{"formula": "reaction Ru(PhEt)(chd)* → Ru(PhEt)* + chd* on Ru(0001) precovered with 5.0 O per nm²", "case": "1.59 nm² cell, PhEt: ethylbenzene, chd: 1,3-cyclohexadiene", "xc": "RPBE//rev-vdW-DF2", "remark": "the clean surface's value is doubtful; DFT didn't follow the whole path; it binds differently on the clean surface", "ETS(covered) − ETS(clean), both relative to the gas phase [eV]": 2.87}
{"formula": "loss of one H atom from adsorbed H2O to the Mo(110) surface, leaving OH* and H*, at an oxygen precoverage of 10.7 atoms per nm²", "case": "A = 1.12 nm²", "xc": "r2SCAN+rVV10//rev-vdW-DF2", "remark": "the same calculation in rev-vdW-DF2 missed its lab check on clean surfaces' barriers; the layer has a lower arrangement that the search missed; counts from the reactant's rearranged layer", "ETS(covered) − ETS(clean), both relative to the gas phase [eV]": 0.28}
{"formula": "the reaction Rh(acac)(cod)* → Rh(cyclo[CH2CH2CHCHCH2CHCHCH])(acac)* + H* on Rh(111) precovered with 10.2 Si per nm²", "case": "1.57 nm² cell, acac: acetylacetonate, cod: 1,5-cyclooctadiene", "xc": "RPBE//rev-vdW-DF2", "remark": "the barrier may be far too high, as the path may not begin at the reactant's lowest pose; the surface itself rearranges; only an estimate, as no saddle converged; it binds differently on the clean surface", "ETS(covered) − ETS(clean), both relative to the gas phase [eV]": -1.41}